Simulation summary

formula; symmetry; case; theory; remark; result
silicon (111) with a full monolayer of CH3, one on each top-layer atom; -; etch step (*Si)3Si(CH3) + HF(g) + HF(g) → (*Si)3SiF + CH4(g) + HF(g) (HF replacing CH3, with a second HF as the proton's relay), 1.15 nm² cell; transition-state theory on HSE06-D3(BJ)//r²SCAN+rVV10; "r2SCAN+rVV10 missed its lab check on barriers; a lower path may exist"; "log10 of the rate constant of crossing the barrier in s⁻¹ (from the adsorbed state, 25 °C) -24.9; log10 of the rate constant of crossing the barrier in s⁻¹ (from the adsorbed state, 250 °C) -9.4; log10 of the rate constant of crossing the barrier in s⁻¹ (from the adsorbed state, 600 °C) -1.3"
MoBr4* → MoBr3* + Br* on the Si-terminated (10-11) surface of hexagonal MoSi2; -; -; r²SCAN+rVV10//rev-vdW-DF2; "the same calculation in rev-vdW-DF2 missed its lab check; the surface itself rearranges; it probably has a faster way to split"; "activation barrier from the adsorbed reactant 0.15 eV; energy of the transition state relative to the gas-phase reactant -3.15 eV"
otherwise H-covered Si0.75Ge0.25(001)-2×1; -; "band of the Si-Si stretch of SiH3 bonded to Si (mixed with the motion of the slab's own bonds; 2 modes per cell) at the reacting site after the step Si2H6(g) → SiH3* + SiH3* (at the two atoms of one dimer (bare Si and bare Si)), 2.4 nm² cell"; r²SCAN+rVV10; the product may have lower forms; "harmonic wavenumber (intensity-weighted mean) 465 cm-1; harmonic wavenumber with D in place of H 462 cm-1"
reaction Si3H8* → SiH3SiHSiH3* + H* on Si-terminated tetragonal WSi2(112) precovered with 4.8 CH3 per nm²; -; 1.24 nm² cell; rev-vdW-DF2; "this method missed its lab check on clean surfaces' barriers; the barrier may be too high, as the path starts above the reactants' lowest state; the surface itself rearranges; the layer rearranges into a higher form than its reference, and a lower one may exist"; "activation barrier from the adsorbed reactant 1.29 eV; energy of the transition state relative to the gas-phase reactant 0.92 eV; energy of the transition state less that on the clean surface, both relative to the gas 1.15 eV"
polar orthorhombic (Pca21) ZrO2 with Ba on 6.25% of the cation sites and compensating vacancies on 3.12% of the O sites; -; (111) film at -2% biaxial strain, one quasi-random Zr30Ba2O62 cell, uniform polarization reversal with oxygen crossing the cation planes, through Pbcm; r²SCAN+rVV10; -; "mean travel of the anions relative to the cations 0.605 Å; effective charge of an anion over its travel -2.04 e"
hydroxylated α-Al2O3(0001) (15.3 bridging OH/nm²); -; "O atom (in a molecule with no bond to the surface; bonded to C and Si; accepting an H bond from O; one of 3 alike) of intact adsorbed SiPh(OMe)3, coverage 0.73 per nm²"; r²SCAN ΔSCF on r²SCAN+rVV10 geometries; not checked against measurements; "core-level O 1s binding-energy shift (relative to O bonded to C and Si in gaseous SiPh(OMe)3) -0.33 eV; initial-state part of the O 1s shift (relative to O bonded to C and Si in gaseous SiPh(OMe)3) 0.55 eV; final-state (screening) part of the O 1s shift (relative to O bonded to C and Si in gaseous SiPh(OMe)3) -0.88 eV"
amorphous Ga2O3; -; Ga atom (bonded to 4 O at 1.81 to 1.95 Å), defect-free, quenched sample 5; r²SCAN with semicore states; "such values missed their lab check; a learned potential made the glass"; quadrupole coupling C_Q of ⁷¹Ga -25.5 MHz
Si segregated to the coincidence interface between Ir(111) and N-terminated wurtzite AlN(000-1); -; most stable interstitial site, one solute atom per 0.77 nm², matched at 4:3 surface cells, rotated by 30°, AlN strained by 1% and 1%; r2SCAN meta-GGA; "not checked against measurements; an idealized interface, with no sites tried inside the AlN"; segregation energy from a substitutional site in bulk Ir (negative if bound) -1.15 eV
Ge(001)-(2×1), bare except at the reaction site; -; reaction F* + H* → HF(g) (recombinative desorption) at neighbouring atoms of two dimers in one row (Ge-F and Ge-H), 2.56 nm² cell; RPBE//r²SCAN+rVV10; not checked against measurements; "reaction energy (to the separated products) 0.82 eV; reaction energy (to the adsorbed products, before desorption) 0.92 eV; desorption energy of the gaseous product -0.11 eV"
the aqueous cleavage of the Sn-O bond of Sn(CH3)(OH)2-OSn(OH)2CH3 (a cluster model of a tin-oxo resist) by HBr; -; 3 further explicit waters, etchant at 1 mol/L, its parts already together, a path on which the metal first binds the new group; ωB97M-V/C-PCM//B3LYP-D4; "this method missed its lab check; the metal has fewer neighbors than in many solids, so may react far more easily than its film; the metal may hold too few waters; ωB97M-V's barriers on metals are below measured ones; forms with a further bridge, which can be much lower, were left out"; "Gibbs energy barrier at 25 °C (largest rise from the reactants or any minimum reached first) 28.1 kJ/mol; log10 of the Eyring rate per bond in s⁻¹ (25 °C, 1 mol/L of preassociated etchant) 7.9"
rhodium segregated at the Cu(111)∥Ru(0001) coincidence interface; -; substituting on the most compressed Cu site, one solute atom per 0.72 nm², matched at 13:12 surface cells, rotated by 16.1°, Ru strained by -2.7% and -2.7%; r2SCAN meta-GGA; "not checked against measurements; an idealized interface, with no sites tried inside the Ru"; segregation energy from a substitutional site in bulk Cu (negative if bound) 0.12 eV
atomic O on the ferromagnetic Co(0001) surface; -; the most weakly bound atom of an adsorbed layer of 4.2 O atoms/nm² (2 per cell), with the others left on the surface, most stable site; rev-vdW-DF2; -; "largest displacement of a host atom (in the cell, from all its O atoms together) 0.06 Å; strain energy of the host lattice (in the cell, from all its O atoms together) 0.12 eV"
cubic AuAl2; Fm-3m; P_i, most stable site, P takes a site of Au and pushes that atom out, P next to 8 Al, host Au displaced off the lattice sites, P taken from P2 gas; r2SCAN meta-GGA; "not checked against measurements; the lowest interstitial has a host atom off its site, which may take a high barrier to reach; in the undisturbed crystal it would dissolve less, bind to vacancies more strongly and perhaps move faster"; "solution energy (without zero-point energy) 0.78 eV; solution energy (with zero-point energy) 0.79 eV"
substitutional W on the Ru sublattice at the Σ7 (321)/[-111] STGB in CsCl-type RuAl; -; one solute atom per 1.00 nm²; GGA-PBEsol; not checked against measurements; segregation energy from a substitutional site in bulk RuAl (negative if bound) (most stable site) -0.62 eV
O vacancy near the interface of HfO2/SiO2 on Si(001) (model 2); -; 0.0 Å into the Si from interface 1, the upper (001) face of Si against SiO2; r2SCAN meta-GGA; "one site in one model; shallow levels aren't counted"; stable charge across the gap of Si 0.00 e
clean (10-10) surface of wurtzite ZnO; -; "surface Zn atom (bonded to 3 O, and to N of the adsorbate; 0.1 Å above the adsorbate-free surface's top heavy atom; one of 2 alike) beside the adsorbed product of the step ZrCp(NMe2)3 → Zr(C5H5)(NMe2)2* + NMe2*, coverage 0.75 per nm²"; r²SCAN ΔSCF on r²SCAN+rVV10 geometries; "its lab check passed, but had no case like this; the product may have lower forms"; "core-level Zn 2p3/2 binding-energy shift (relative to the substrate's own line) -0.18 eV; initial-state part of the Zn 2p3/2 shift (relative to the substrate's own line) -0.07 eV; final-state (screening) part of the Zn 2p3/2 shift (relative to the substrate's own line) -0.11 eV"
fluorinated monoclinic HfO2(-111), with 18.3 F per nm²; -; F atom (bonded to Xe, and to Hf of the surface) of intact adsorbed XeF2, coverage 0.76 per nm²; HSE06 ΔSCF on r²SCAN+rVV10 geometries; "its lab check passed, but had no case like this; the surface is metastable, as it has a lower form; a bond of the surface opens"; core-level F 1s binding energy (from the vacuum level of the adsorbate-free surface, calibrated to one measured line) 692.18 eV
CuCl(110); -; reaction Cu* + Cl* + HI(g) → Cu vacancy + CuI(g) + HCl(g) at a top Cu atom (originally bonded to 3 Cl), 1.60 nm² cell; rev-vdW-DF2//r²SCAN+rVV10; "r2SCAN+rVV10 missed its lab check on which materials etch; the whole slab distorted, so it may not be the real surface"; overall reaction energy per atom removed 2.14 eV
single Co adatom on Cu(111) with 0.25 ML Zn substituted into the top layer; -; -; transition-state theory on r²SCAN+rVV10; "not checked against measurements; the added element's arrangement is assumed"; "rate per path of hopping in the easiest direction (25 °C) 3.4e+08 s⁻¹; rate per path of hopping in the easiest direction (100 °C) 2e+09 s⁻¹; rate per path of hopping in the easiest direction (250 °C) 1.5e+10 s⁻¹; rate per path of hopping in the easiest direction (400 °C) 4.5e+10 s⁻¹"
rhombohedral LaAlO3; -; Mn_Al; r²SCAN with HSE06 band edges; "a further charge may be stable; this method missed its lab check"; "highest stable charge 1 e; lowest stable charge -1 e"
a-InGaZnO (In:Ga:Zn = 2:1:3); -; "In atom (with a share of the trapped electrons; neighbours O at 2.09, 2.13, 2.30 and 2.39 Å; nearest metal Zn at 2.49 Å; 4.04 Å from the defect) at interstitial H (charge -1; as a hydroxyl; nearest metals In at 2.3 Å, In at 2.5 Å, Zn at 2.5 Å, Zn at 2.6 Å and Zn at 2.7 Å)"; r2SCAN meta-GGA; "such values missed their lab check, which had only other elements; a learned potential made the glass; metals trap two of the electrons, and in HSE06 such forms are almost never as stable as charge +1"; "quadrupole coupling C_Q of ¹¹⁵In -470 MHz; field-gradient asymmetry η 0.12"
a-InGaZnO (In:Ga:Zn = 1:3:2); -; "O atom (bonded to 1 In and 2 Ga; 2.96 Å from the defect) at an O vacancy holding one H (charge -1; as H on metal; the missing O was bonded to 2 Ga and 1 Zn; nearest metals Ga at 1.6 Å, Zn at 1.7 Å, Ga at 1.9 Å, Ga at 2.9 Å and Zn at 3.4 Å)"; r2SCAN meta-GGA; "not checked against measurements; a learned potential made the glass; it may ionize in a larger cell; metals trap two of the electrons, and in HSE06 such forms are almost never as stable as charge +1; without the cell's charged background, about 0.2 eV higher per unit of positive charge; with the core hole its sign may differ"; "initial-state O 1s binding-energy shift (relative to its element's mean in the defect-free film) -0.33 eV; initial-state O 1s binding-energy shift (relative to the same atom without the defect) -0.05 eV"
adsorbate-free Rh(111); -; band of the C-O stretch of CO bonded to Ni (one mode per cell) at the reacting site after the step Ni(CO)4 → Ni(CO)3* + CO*, 1.0 nm² cell; rev-vdW-DF2; "such values missed their lab check in r2SCAN+rVV10; the product may have lower forms"; harmonic wavenumber 2087 cm-1
rutile SnO2; P42/mnm; Zn_Sn, charge +2, spin 2, about C2v symmetry, nucleus: Sn with 6 O at 2.04 to 2.07 Å, 4.71 Å from the atom with the most spin, mean of 2 alike; HSE06 hybrid DFT; "a lower, rearranged state exists; the isotropic part lacks core polarization"; "principal ¹¹⁹Sn hyperfine value (smallest in size) 6.82 MHz; principal ¹¹⁹Sn hyperfine value (middle in size) 7.01 MHz; principal ¹¹⁹Sn hyperfine value (largest in size) 7.29 MHz"